Task: estimate the r2SCAN on HSE06 geometries result for Si on As's site next to Zn on Ga's site in zinc-blende GaAs (space group F-43m) (charge -1, spin 1/2, about C3v symmetry, nucleus: As with 1 Zn at 2.43 Å and 3 Ga at 2.43 to 2.44 Å, 4.02 Å from the atom with the most spin, mean of 3 alike).
Answer: quadrupole coupling eQVzz/h of ⁷⁵As -52.2 MHz and net spin on the atom (in its Voronoi cell) 0.035 electrons

Q: What does r2SCAN+rVV10 give for a Pb adatom on Pt(100)?
A: The distance to the nearest Pt atom (at the easiest hop's saddle) is 2.65 Å, the height above the clean surface's outermost atom (at the easiest hop's saddle) is 2.26 Å, the Bader charge (at the easiest hop's saddle) is 0.78 e and the magnitude of its Hirshfeld spin moment (at the easiest hop's saddle) is 0.00 μB.

Q: What does r2SCAN-D4//ωB97X-D3(BJ) give for the metathesis reaction WOF4 + Al(C2H5)3 → WO(C2H5)F3 + Al(C2H5)2F in the gas phase (remark: not checked against measurements)?
A: The transition-state enthalpy at 298 K (relative to the separated reactants, singlet path, step 1 of 2) is -38.7 kJ/mol.

Task: estimate the B3LYP-D4/C-PCM result for the third transition state in the aqueous cleavage of the Si-O bond of Si(OSiH3)3-OH (a cluster model of SiO2) by water (helped by F⁻) (3 further explicit waters, etchant at 1 mol/L, associative path; at this point: Si-O breaks).
Answer: Si-O distance (bond to the leaving group) 2.237 Å and magnitude of the imaginary frequency 89 cm-1

Q: What does r2SCAN+rVV10 give for SiHMe3 adsorbed on fluorinated bixbyite In2O3(111), with 3.4 bridging F per nm² (coverage 0.56 per nm², intact) (remark: at best metastable, as a reacted form is lower in r2SCAN+rVV10)?
A: The shortest bond from adsorbate H to surface In is 2.05 Å, the largest change in Si-H bond length on adsorption is 0.025 Å and the largest change in Si-C bond length on adsorption is -0.014 Å.

Task: estimate the RPBE//r2SCAN+rVV10 result for the ligand transfer F* + Zn(CH3)2 → CH3* + ZnF(CH3), which hands CH3 to a top Al atom (originally bonded to 2 O and 2 F) on fluorinated alpha-Al2O3(0001), 10.2 F/nm² (1.37 nm² surface cell) (remark: not checked against measurements; the starting site has a lower form).
Answer: adsorption energy before reaction (negative if bound) 0.23 eV, reaction energy (from the separated reactants to the separated products) 0.54 eV, reaction energy (from the separated reactants to the adsorbed products, before desorption) 0.36 eV and desorption energy of the gaseous product 0.18 eV

Q: What does r2SCAN+rVV10 give for lone tin atom on a free-standing one-layer 1H-WSe2 membrane with a small pore of two neighbouring missing Se columns (as adsorbed)?
A: The Bader charge of Sn is 0.44 e, the Hirshfeld moment of Sn is 0.00 μB, the net spin moment is 0.0 μB and the shortest Sn-W distance is 2.87 Å.

Q: What does r2SCAN with half a core hole give for an O atom (of a hydroxyl; neighbours Ga at 1.87 Å (which has 4 O), In at 2.16 Å (5 O); H at 1.006 Å; 1.01 Å from the defect) at interstitial H (charge +1; as a hydroxyl; nearest metals Ga at 2.5 Å, Zn at 2.6 Å, Ga at 2.7 Å, In at 2.7 Å and In at 2.8 Å) in amorphous phase of In-Ga-Zn-O with 1:1:2 cation stoichiometry (1 eV broadening, energies calibrated against the measured ZnO peak) (remark: such values missed their lab check; a learned potential made the glass; includes a lasting rearrangement of the glass)?
A: The onset of the O K-edge absorption (where the cross-section reaches 0.25 Mb) is 533.14 eV, the centroid of the O K-edge absorption (over 528 to 548 eV) is 540.50 eV, the peak energy of the O K-edge absorption (1st of 3 peaks) is 536.6 eV, the peak energy of the O K-edge absorption (2nd of 3 peaks) is 538.2 eV and the peak energy of the O K-edge absorption (3rd of 3 peaks) is 541.3 eV.

Task: estimate the RPBE//rev-vdW-DF2 result for MoOCl4 adsorbed on Mo(110) precovered with 10.7 Si per nm² (1.12 nm² cell) (remark: the same calculation in rev-vdW-DF2 missed its lab check on clean surfaces; the surface itself rearranges; an adsorbed state may be short-lived; it may split as it lands; a ligand has nearly left the adsorbed molecule; the clean surface was searched harder than the layer).
Answer: change in adsorption energy from the clean surface (positive if weaker) 2.57 eV

Q: What does ωB97M-V/C-PCM//B3LYP-D4 with no outer waters give for the complexation equilibrium [Pt(C2H4NO2)(H2O)2]⁺ + C2H4NO2⁻ ⇄ [Pt(C2H4NO2)2] + 2 H2O in water (ligand, in any protonation state: glycinate) (remark: the same calculation in ωB97M-V/SMD missed its lab check)?
A: The log10 of the binding constant at 25 °C is 29.3.

Task: estimate the HSE06-D3(BJ)//r2SCAN+rVV10 result for the reaction O-H* + O-Mg(OH)* → (O)2Mg* + H2O (condensation; following O-H* + MgCp2 → O-Mg(C5H5)* + CpH and then O-Mg(C5H5)* + H2O → O-Mg(OH)* + CpH; the grafted Mg is bonded to two O and one OH of the surface) on hydroxylated m-HfO2(-111) (2.3 terminal OH nm⁻², 2.3 bridging OH nm⁻²) (1.31 nm² supercell) (remark: not checked against measurements).
Answer: activation barrier 1.44 eV, reverse barrier (from the adsorbed products) 0.04 eV and overall barrier (largest rise from any state to a later one, desorption included) 2.67 eV

Task: estimate the harmonic transition-state theory on optB88-vdW//rev-vdW-DF2 result for SiCl2F(ads) → SiCl2(ads) + F(ads) on CoSi2(110) with mixed Co/Si termination (remark: the same calculation in rev-vdW-DF2 missed its lab check on barriers).
Answer: log10 of the forward rate constant in s⁻¹ (200 °C) 7.9, log10 of the forward rate constant in s⁻¹ (300 °C) 8.7, log10 of the forward rate constant in s⁻¹ (400 °C) 9.3 and log10 of the backward rate constant in s⁻¹ (300 °C, per site at unit coverages) 10.7

Q: What does PBEsol ΔSCF on r2SCAN+rVV10 geometries give for a C atom (bonded to 2 H, C and Al, and to W of the surface; C-C 1.53 Å, C-Al 1.99 Å, C-surface W 2.77 Å; one of 2 alike) of intact adsorbed AlEt3 on bare W(110) (coverage 0.88 per nm²) (remark: its lab check passed, but had no case like this; at best metastable, as a reacted form is lower)?
A: The core-level C 1s binding energy (from the Fermi level, calibrated to one measured line) is 283.67 eV.

Task: estimate the DD-RSH-CAM result for interstitial Pd in wurtzite CdSe (space group P63mc) (remark: a lower state may be missing; a further charge may be stable; this method missed its lab check).
Answer: lowest stable charge 0.00 e

Task: estimate the RPBE//r2SCAN+rVV10 result for the reaction Zr(OH)2* + F* + H2O(g) → Zr(OH)3* + HF(g) at the added Zr atom (originally bonded to 6 F) on β-ZrF4(100) with one added ZrF4 unit (1.54 nm² cell) (remark: not checked against measurements).
Answer: reaction energy of the ligand's uptake 0.56 eV

Q: What does transition-state theory on HSE06-D3(BJ)//r2SCAN+rVV10 give for the reaction In (adatom) + Ge (top layer) → In (top layer) + Ge (adatom) (an adatom's exchange into the top layer) on adsorbate-free Ge(001)-(2×1) (2.56 nm² surface cell) (remark: not checked against measurements; its electronic state is in doubt; may be too high, as neighbouring dimers tilt alike at a saddle)?
A: The log10 of the rate constant of crossing the barrier in s⁻¹ (300 °C) is 0.5, the log10 of the rate constant of crossing the barrier in s⁻¹ (400 °C) is 2.3 and the log10 of the rate constant of crossing the barrier in s⁻¹ (500 °C) is 3.7.

Task: estimate the r2SCAN ΔSCF on r2SCAN+rVV10 geometries result for a Cl atom (in Cl3Si; bonded to Si; one of 3 alike) of reacted SiCl4 (split into Cl3Si (on O) and Cl (with no bond to the surface)) on amorphous Ta2O5 with a surface OH density of 4.7 nm⁻² (at a coverage of 0.79/nm²) (remark: not checked against measurements; one small patch, and a learned potential made the glass; the surface is metastable, as it has a lower form; other products may be lower).
Answer: core-level Cl 2p3/2 binding-energy shift (relative to Cl bonded to Si in gaseous SiCl4) -2.44 eV, initial-state part of the Cl 2p3/2 shift (relative to Cl bonded to Si in gaseous SiCl4) -1.36 eV and final-state (screening) part of the Cl 2p3/2 shift (relative to Cl bonded to Si in gaseous SiCl4) -1.08 eV

Q: What does r2SCAN+rVV10 give for the clean Rh(100) surface after uptake of 7.0 S atoms/nm² (1.15 nm² surface cell) (remark: from a provisional projection; its electronic state is in doubt; r2SCAN+rVV10's magnetism here may be an artefact)?
A: The mean ICOHP of the intact back bonds to Rh before the modification (surface Rh bonded to 2 S of the added atoms) is -1.33 eV and the mean ICOHP of the intact back bonds to Rh after the modification (surface Rh bonded to 2 S of the added atoms) is -1.09 eV.

Q: What does r2SCAN+rVV10 give for the etch step (*O)2SiF2 + HF(g) + NH3(g) → (*O)SiF3 + *OH + NH3(g) (HF breaking the Si-O back bond, with NH3 as the proton's relay; once the site has reacted with 1 HF) on α-quartz SiO2(10-10) with a vicinal silanol density of 7.6 nm⁻² (1.31 nm² surface cell) (remark: this method missed its lab check on barriers; a lower path may exist)?
A: The transition-state energy (relative to the separated reactants) is -0.76 eV and the reverse barrier (from an intermediate) is 0.14 eV.

Q: What does HSE06 give for an O vacancy near the interface of HfO2 on In-terminated InP(001) (0.3 Å into the amorphous HfO2 from interface 1, the upper cation-terminated (001) face of InP against HfO2, at a site bonded to 1 Hf + 2 In) (remark: one site in one model)?
A: The net spin moment (charge state +2) is 0.00 μB and the shortest distance across the vacancy, Hf-In (charge state +2) is 3.36 Å.

Task: estimate the r2SCAN result for an O atom (bonded to 3 Ga; 3.88 Å from the defect) at an O vacancy holding two H (charge +2; as one H on metal and a hydroxyl; the missing O was bonded to 2 Ga and 1 Zn; nearest metals Ga at 1.8 Å, Ga at 1.9 Å, Zn at 2.6 Å, Ga at 2.9 Å and Ga at 3.7 Å) in amorphous phase of In-Ga-Zn-O with 1:4:1 cation stoichiometry (remark: such values missed their lab check; a learned potential made the glass).
Answer: quadrupole coupling C_Q of ¹⁷O 6.05 MHz and field-gradient asymmetry η 0.21

Task: estimate the HSE06 (relaxed in HSE06) result for fluorine substituting for oxygen in amorphous gallium zinc oxide with Ga:Zn = 1:2 (site: O, original coordination: 4 Zn (1.95, 1.97, 2.00, 2.02 Å)) (remark: a learned potential made the glass; not checked against measurements; one site in one model; includes a lasting rearrangement of the glass).
Answer: Fermi level, counted upwards from the conduction band minimum, at which the ion takes two electrons and parts into a neutral O vacancy and a distant ion (charge +1) 0.82 eV

Q: What does rev-vdW-DF2//r2SCAN+rVV10 give for the etch step (*Ge)2(*GeBr)GeBr + H2O(g) + H2O(g) → (*Ge)2(*GeBr)Ge(OH) + HBr(g) + H2O(g) (H2O replacing Br, with a second H2O as the proton's relay) on Br-terminated Ge(100)-(2×1) (one Br per dimer atom) (1.28 nm² surface cell) (remark: r2SCAN+rVV10 missed its lab check on barriers; the saddle may be that of another motion)?
A: The activation barrier (from the adsorbed state) is 1.03 eV, the transition-state energy (relative to the separated reactants) is 0.14 eV, the reverse barrier (from the adsorbed products) is 0.13 eV and the overall barrier (largest rise from any state to a later one, desorption included) is 1.63 eV.

Q: What does HSE06 on r2SCAN+rVV10 geometries give for Er-doped polar orthorhombic HfO2 (Pca2₁) with Er on 6.25% of cation sites and charge-compensating vacancies on 1.56% of O sites (Hf30Er2O63 SQS (one configuration), (111) film strained biaxially by 0%, collective polarization reversal with role reversal of polar and spacer layers) (remark: 4f levels left out)?
A: The calculated band gap (at the transition state) is 5.42 eV.

Q: What does RPBE on rescaled r2SCAN geometries give for an interstitial I atom in NiSi (space group Pnma, No. 62) (I on the Si site with the host atom pushed off it, p(HI) = p(H2) = 1 bar, assuming no compound formation) (remark: not checked against measurements; the lowest interstitial has a host atom off its site, which may take a high barrier to reach; the small cell strains the interstitial, raising its energy)?
A: The log10 of the solubility in I atoms per host atom (100 °C) is -94.8, the log10 of the solubility in I atoms per host atom (400 °C) is -54.9 and the log10 of the solubility in I atoms per host atom (800 °C) is -36.3.

Task: estimate the HISS result for a defect pair of Zn substituting for Ga and a Ga monovacancy in wurtzite GaN (μ_tot(q = +1) = 1 μB, μ_tot(q = 0) = 0 μB) (remark: the same atoms are lower as another defect; such values missed their lab check).
Answer: vertical emission energy if radiative (electron capture at charge +1) 1.74 eV, vertical photoionization energy (electron release from charge 0) 3.23 eV, vertical emission energy if radiative (hole capture at charge 0) 0.83 eV and vertical photoionization energy (hole release from charge +1) 2.32 eV

Task: estimate the r2SCAN+rVV10 result for N2O adsorbed on chlorinated rutile TiO2(110), with 2.6 terminal Cl and 2.6 bridging Cl per nm² (coverage 0.87 per nm², intact) (remark: not checked against measurements; depends on the slab's thickness).
Answer: adsorption energy (negative if bound) -0.61 eV

Task: estimate the ωB97M-V/C-PCM//B3LYP-D4 result for the aqueous cleavage of the Si-C bond of SiF3-CH3 (a cluster model of a low-k organosilicate) by F⁻ (6 further explicit waters, etchant at 1 mol/L, associative path) (remark: this method missed its lab check; the change with temperature is unreliable).
Answer: log10 of the Eyring rate per bond in s⁻¹ (80 °C, 1 mol/L of etchant) -5.7

Task: estimate the RPBE on rescaled r2SCAN geometries result for Cl bound to the Si vacancy in Mo3Si (space group Pm-3n, No. 223) (Cl coordinated by 12 Mo) (remark: not checked against measurements).
Answer: binding energy of interstitial Cl to the vacancy (positive if they attract, without zero-point energy) 5.84 eV and binding energy of interstitial Cl to the vacancy (positive if they attract, with zero-point energy from r2SCAN) 5.89 eV

Task: estimate the harmonic transition-state theory on rev-vdW-DF2 result for the surface reaction AlI3(ads) → AlI2(ads) + I(ads) on Al/Rh-terminated RhAl(110) initially covered with 5.9 Cl adatoms per nm² (surface cell area 1.01 nm²) (remark: this method missed its lab check on clean surfaces' barriers; the saddle has no imaginary mode on a rigid slab; may be too fast, as any rise to the separated fragments isn't counted).
Answer: log10 of the reaction probability per collision from the gas (300 °C, if the layer doesn't block it) 0.0

Q: What does PBEsol on r2SCAN geometries give for Fe substituting for N in TaN (space group P-6m2, No. 187)?
A: The magnetic moment of Fe is 0 μB.

Task: estimate the PBEsol on r2SCAN geometries result for an Ir atom dissolved interstitially in amorphous Nb2O5 (energetically preferred site of each cell, arithmetic mean over cells) (remark: not checked against measurements; a learned potential made the glass; a charge between them is left out, as it didn't stay on the guest).
Answer: transition level above valence band (+1/-1) 2.44 eV